crystal	space group	case	method	remark	result
Ru2Al3	I4/mmm	Ni migration by the vacancy mechanism, on Ru's site, paired with a vacancy of Ru, rich limits set by the pure elements or spontaneous vacancies, ignoring other compounds	PBEsol on r2SCAN geometries	the same calculation in r2SCAN missed its lab check; an upper bound; diffusion in real samples may be far faster	activation energy of diffusion with equilibrium vacancies (Ru-rich) 5.48 eV; activation energy of diffusion with equilibrium vacancies (Al-rich) 3.80 eV
Mo3Si	No. 223	Mo vacancy diffusion, self-diffusion, chemical potentials bounded by the elemental phases or spontaneous vacancy formation, competing compounds not considered	r2SCAN	this method missed its lab check; an upper bound; diffusion in real samples may be far faster	activation energy of diffusion with equilibrium vacancies (Mo-rich) 5.49 eV; activation energy of diffusion with equilibrium vacancies (Si-rich) 5.05 eV
MoP	P-6m2	Zn migration by the vacancy mechanism, on Mo's site, paired with a vacancy of Mo, rich limits set by the pure elements or spontaneous vacancies, ignoring other compounds	RPBE on r2SCAN geometries	the same calculation in r2SCAN missed its lab check; a structure wasn't relaxed in its final electronic state; a saddle isn't fully relaxed; diffusion in real samples may be far faster	activation energy of diffusion with equilibrium vacancies (Mo-rich) 5.50 eV; activation energy of diffusion with equilibrium vacancies (P-rich) 4.24 eV
Zr	P63/mmc	K migration by the vacancy mechanism, on Zr's site, paired with a vacancy of Zr	RPBE on r2SCAN geometries	the same calculation in r2SCAN missed its lab check on differences between solutes	activation energy of diffusion with equilibrium vacancies 2.40 eV; activation energy of diffusion at a fixed vacancy concentration 0.35 eV
Ti2CN	No. 141	vacancy-assisted Re migration, ordered-alloy cell, substitutional defect at Ti as a complex with a Ti monovacancy	optB86b-vdW on r2SCAN geometries	the same calculation in r2SCAN missed its lab check; diffusion in real samples may be far faster	activation energy of diffusion with equilibrium vacancies (against bulk Ti) 9.77 eV
NiSi2	No. 225	vacancy-assisted Pd migration, substitutional on the Si site, paired with a Si vacancy, chemical potentials limited by the elemental phases or spontaneous vacancy formation, competing compounds neglected	optB86b-vdW on r2SCAN geometries	the same calculation in r2SCAN missed its lab check; a lower, disordered structure isn't counted; may not be converged with the cell's size; diffusion in real samples may be far faster	activation energy of diffusion with equilibrium vacancies (Ni-rich) 1.89 eV; activation energy of diffusion with equilibrium vacancies (Si-rich) 2.38 eV
RuSi	No. 221	vacancy-assisted Nb migration, substitutional on the Ru site, paired with a Ru vacancy, chemical potentials limited by the elemental phases or spontaneous vacancy formation, competing compounds neglected	r2SCAN	this method missed its lab check; may not be converged with the cell's size; an upper bound; diffusion in real samples may be far faster	activation energy of diffusion with equilibrium vacancies (Ru-rich) 4.38 eV; activation energy of diffusion with equilibrium vacancies (Si-rich) 4.11 eV
OsAl	Pm-3m	Pt migration by the vacancy mechanism, on Al's site, paired with a vacancy of Al, rich limits set by the pure elements or spontaneous vacancies, ignoring other compounds	optB86b-vdW on r2SCAN geometries	the same calculation in r2SCAN missed its lab check; a lower, disordered structure isn't counted; an upper bound; diffusion in real samples may be far faster	activation energy of diffusion with equilibrium vacancies (Os-rich) 5.61 eV; activation energy of diffusion with equilibrium vacancies (Al-rich) 6.34 eV
TaN	No. 187	vacancy-assisted Rh migration, substitutional on the N site, paired with a N vacancy, chemical potentials limited by the elemental phases or spontaneous vacancy formation, competing compounds neglected	optB86b-vdW on r2SCAN geometries	the same calculation in r2SCAN missed its lab check; diffusion in real samples may be far faster	activation energy of diffusion with equilibrium vacancies (Ta-rich) 5.20 eV; activation energy of diffusion with equilibrium vacancies (N-rich) 7.87 eV
Ta	Im-3m	K migration by the vacancy mechanism, on Ta's site, paired with a vacancy of Ta	PBEsol on r2SCAN geometries	the same calculation in r2SCAN missed its lab check on differences between solutes; may not be converged with the cell's size	activation energy of diffusion with equilibrium vacancies 3.04 eV; activation energy of diffusion at a fixed vacancy concentration -0.24 eV
ZrB2	No. 191	vacancy-assisted Fe migration, substitutional on the Zr site, paired with a Zr vacancy, chemical potentials limited by the elemental phases or spontaneous vacancy formation, competing compounds neglected	PBEsol on r2SCAN geometries	the same calculation in r2SCAN missed its lab check; may not be converged with the cell's size; diffusion in real samples may be far faster	activation energy of diffusion with equilibrium vacancies (Zr-rich) 10.46 eV; activation energy of diffusion with equilibrium vacancies (B-rich) 7.22 eV
Ni2Al3	No. 164	vacancy-assisted Ir migration, substitutional on the Ni site, paired with a Ni vacancy, chemical potentials limited by the elemental phases or spontaneous vacancy formation, competing compounds neglected	PBEsol on r2SCAN geometries	the same calculation in r2SCAN missed its lab check; diffusion in real samples may be far faster	activation energy of diffusion with equilibrium vacancies (Ni-rich) 5.02 eV; activation energy of diffusion with equilibrium vacancies (Al-rich) 3.46 eV
Ti2N	No. 136	vacancy-assisted Ca migration, substitutional on the Ti site, paired with a Ti vacancy, chemical potentials limited by the elemental phases or spontaneous vacancy formation, competing compounds neglected	optB86b-vdW on r2SCAN geometries	the same calculation in r2SCAN missed its lab check; diffusion in real samples may be far faster	activation energy of diffusion with equilibrium vacancies (Ti-rich) 5.89 eV; activation energy of diffusion with equilibrium vacancies (N-rich) 3.72 eV
WSi2	No. 139	vacancy-assisted Y migration, substitutional on the W site, paired with a W vacancy, chemical potentials limited by the elemental phases or spontaneous vacancy formation, competing compounds neglected	r2SCAN	this method missed its lab check; may not be converged with the cell's size; an upper bound; diffusion in real samples may be far faster	activation energy of diffusion with equilibrium vacancies (W-rich) 9.06 eV; activation energy of diffusion with equilibrium vacancies (Si-rich) 8.13 eV
Ta2C	No. 164	vacancy-assisted Pt migration, substitutional on the Ta site, paired with a Ta vacancy, chemical potentials limited by the elemental phases or spontaneous vacancy formation, competing compounds neglected	PBEsol on r2SCAN geometries	the same calculation in r2SCAN missed its lab check; diffusion in real samples may be far faster	activation energy of diffusion with equilibrium vacancies (Ta-rich) 7.47 eV; activation energy of diffusion with equilibrium vacancies (C-rich) 6.47 eV
Nb4N3	No. 139	vacancy-assisted Zn migration, substitutional on the Nb site, paired with a Nb vacancy, chemical potentials limited by the elemental phases or spontaneous vacancy formation, competing compounds neglected	r2SCAN	this method missed its lab check; diffusion in real samples may be far faster	activation energy of diffusion with equilibrium vacancies (Nb-rich) 5.04 eV; activation energy of diffusion with equilibrium vacancies (N-rich) 3.41 eV
TiTaN2	No. 141	vacancy-assisted Ge migration, ordered-alloy cell, substitutional defect at N as a complex with a N monovacancy	r2SCAN	this method missed its lab check; diffusion in real samples may be far faster	activation energy of diffusion with equilibrium vacancies (against N2) 4.20 eV
RhAl	No. 221	vacancy-assisted K migration, substitutional on the Rh site, paired with a Rh vacancy, chemical potentials limited by the elemental phases or spontaneous vacancy formation, competing compounds neglected	r2SCAN	this method missed its lab check; may not be converged with the cell's size; an upper bound; diffusion in real samples may be far faster	activation energy of diffusion with equilibrium vacancies (Rh-rich) 4.87 eV; activation energy of diffusion with equilibrium vacancies (Al-rich) 3.09 eV
Mo2C	Pbcn	Cr migration by the vacancy mechanism, on Mo's site, paired with a vacancy of Mo, axes a < c < b, rich limits set by the pure elements or spontaneous vacancies, ignoring other compounds	r2SCAN	this method missed its lab check; diffusion in real samples may be far faster	activation energy of diffusion with equilibrium vacancies (Mo-rich) 4.98 eV; activation energy of diffusion with equilibrium vacancies (C-rich) 4.73 eV
MoC	No. 187	vacancy-assisted Na migration, substitutional on the Mo site, paired with a Mo vacancy, chemical potentials limited by the elemental phases or spontaneous vacancy formation, competing compounds neglected	PBEsol on r2SCAN geometries	the same calculation in r2SCAN missed its lab check; diffusion in real samples may be far faster	activation energy of diffusion with equilibrium vacancies (Mo-rich) 8.68 eV; activation energy of diffusion with equilibrium vacancies (C-rich) 8.23 eV
TaSi2	No. 180	vacancy-assisted Y migration, substitutional on the Ta site, paired with a Ta vacancy, chemical potentials limited by the elemental phases or spontaneous vacancy formation, competing compounds neglected	optB86b-vdW on r2SCAN geometries	the same calculation in r2SCAN missed its lab check; an upper bound; diffusion in real samples may be far faster	activation energy of diffusion with equilibrium vacancies (Ta-rich) 8.45 eV; activation energy of diffusion with equilibrium vacancies (Si-rich) 7.09 eV
TiB2	P6/mmm	In migration by the vacancy mechanism, on Ti's site, paired with a vacancy of Ti, rich limits set by the pure elements or spontaneous vacancies, ignoring other compounds	r2SCAN	this method missed its lab check; may not be converged with the cell's size; diffusion in real samples may be far faster	activation energy of diffusion with equilibrium vacancies (Ti-rich) 10.66 eV; activation energy of diffusion with equilibrium vacancies (B-rich) 7.29 eV
Ta2AlC	No. 194	vacancy-assisted Ge migration, substituting for Al, as a complex with a vacant Al site	PBEsol on r2SCAN geometries	the same calculation in r2SCAN missed its lab check; diffusion in real samples may be far faster	activation energy of diffusion with equilibrium vacancies (against bulk Al) 3.53 eV
WC	No. 187	vacancy-assisted Cd migration, substitutional on the W site, paired with a W vacancy, chemical potentials limited by the elemental phases or spontaneous vacancy formation, competing compounds neglected	PBEsol on r2SCAN geometries	the same calculation in r2SCAN missed its lab check; diffusion in real samples may be far faster	activation energy of diffusion with equilibrium vacancies (W-rich) 9.99 eV; activation energy of diffusion with equilibrium vacancies (C-rich) 9.50 eV